First-principles data

| crystal | functional | binding energy [eV] | log10 of the threshold drift in mV | log10 of the gate leakage in A/cm² | log10 of the telegraph noise in µV |
|---|---|---|---|---|---|
| gate stack of 2 nm HfO₂ on 1.6 nm SiO₂ with isolated Sn dopants in the HfO₂ | VASP (HSE06 single points, Freysoldt) | 0.000 | -0.666 | -4.15 | 1.95 |